Simulation summary

crystal  space group  system  theory  remark  mean electron mass [m_e]
monoclinic Bi$_2$AlSbTe$_6$  Pm  -  TASK  -  0.28
trigonal Li$_2$Ta$_2$Se$_3$S  P3m1  -  r2SCAN meta-GGA  -  0.49
tetragonal RbLiHgTe$_2$  I$\bar{4}$m2  -  DFT (PBEsol)  -  0.10
M'-yttrium orthotantalate  -  -  optB88-vdW  -  1.70
tetragonal Mg$_2$SnSiN$_4$  I$\bar{4}$2m  under 3 GPa pressure  HSE06 hybrid DFT  -  0.27
2H-tungsten disulphide  -  strained +2.4% in shear between [11$\bar{2}$0] and [1$\bar{1}$00]  rVV10  doubtful  0.57
rhombohedral Mg$_2$YAsO$_6$  R3  -  TASK  -  1.42
tetragonal K$_2$TeBr$_6$ (potassium hexabromotellurate(IV))  I4/m  -  HSE06 hybrid DFT  -  0.65
trigonal CsHgCoH$_6$  P312  under 3 GPa pressure  optB86b-vdW  -  1.04
tetragonal Ba$_2$SrSn$_3$O$_9$  P4/mmm  -  SCAN  -  0.20
hexagonal BTe$_3$O$_3$F$_{15}$  P6$_3$/m  -  HSE06+D3  -  1.11
tetragonal K$_2$SeCl$_2$Br$_4$  I4/m  -  TM  -  0.41